crystal & space group & case & method & theoretical smallest direct gap [eV] \\
\hline
Be$_{3}$ZnO$_{4}$ & Amm2, #38 & +1.5% [010] uniaxial strain & HSE06@PBE & 5.415 \\